According to DFT (r2SCAN), a neutral Mn monovacancy in Heusler MnRh2Ge (under manganese-rich conditions) has a ΔE_f of 0.8 eV.

At the r²SCAN+rVV10 level, a neutral Rb monovacancy in TaAgRb2S4 (#70) (under rubidium-rich conditions) shows a ΔE_f of 4.1 eV.

At the DFT (r2SCAN) level, a neutral Ru monovacancy in RuRhS4 (#14) (under ruthenium-rich conditions) shows a ΔE_f of 1.2 eV.

According to DFT (r2SCAN), a neutral N vacancy in TiV3N4 (Pm-3m) (site 1b at 0.5 0.5 0.5, N-rich) has a ΔE_f of 2.0 eV.

At the r²SCAN+U level, a neutral O monovacancy in V2TiO4 (#227) (under oxygen-rich conditions) shows a ΔE_f of 6.2 eV.

According to DFT (r2SCAN), a neutral Ag monovacancy in SnAgPr (#186) (under silver-rich conditions) has a ΔE_f of 0.9 eV.

According to DFT (r2SCAN), a neutral O monovacancy in anti-CdI2-type dititanium monoxide (under oxygen-rich conditions) has a ΔE_f of 5.8 eV.

At the DFT (r2SCAN) level, a neutral Sr monovacancy in WCaSr2O6 (#14) (under strontium-rich conditions) shows a ΔE_f of 9.4 eV.

At the DFT (r2SCAN) level, a neutral Nb monovacancy in Pd2Nb (#71) (under niobium-rich conditions) shows a ΔE_f of 2.8 eV.

At the DFT (r2SCAN) level, a neutral Pd monovacancy in Pd8Fe3 (#12) (4i site at (0.45, 0, 0.18), Pd-rich conditions) shows a ΔE_f of 1.3 eV.

According to DFT (r2SCAN), a neutral Pt monovacancy in Pt9Mn2Hf (#123) (1c position, (x, y, z) = (0.5, 0.5, 0), platinum-rich environment) has a ΔE_f of 1.7 eV.

At the DFT (r2SCAN) level, a neutral O monovacancy in zinc tantalate (#136) (4f site (0.31, 0.31, 0), under O-rich conditions) shows a ΔE_f of 5.7 eV.

According to DFT (r2SCAN), a neutral Se monovacancy in Cu3Tm2KSe5 (#63) (4c position, (x, y, z) = (0, 0.75, 0.25), selenium-rich environment) has a ΔE_f of 3.3 eV.

At the DFT (r2SCAN) level, a neutral Zn vacancy in LaZnSbO (P4/nmm) (Zn-rich) shows a ΔE_f of 0.6 eV.

According to DFT (r2SCAN), a neutral Zr monovacancy in Zr6ON (#155) (Wyckoff 9d, x = 0.34, y = 0, z = 0, zirconium-rich growth) has a ΔE_f of 2.9 eV.

At the DFT (r2SCAN) level, a neutral N monovacancy in ordered In0.25Ga0.75N (#215) (under nitrogen-rich conditions) shows a ΔE_f of 2.2 eV.